Cs₂ScI₅ [P4/mmm, #123], -1.5% [001] uniaxial strain by optB86b-vdW -> theoretical energy gap 1.9 eV
Tl₂MnF₄ [I4/mmm, #139] by DFT (PBEsol) (remark: doubtful: two programs disagree under PBEsol) -> theoretical energy gap 0.3 eV
RbCdCl₂Br [P4/mmm, #123], uniaxial ε_[001] = +2%, ε⊥ = 0 by r2SCAN0 -> theoretical energy gap 3.9 eV
Ca₅CrNi₂O₈ [P4/mmm, #123] by HSEsol -> theoretical energy gap 0.0 eV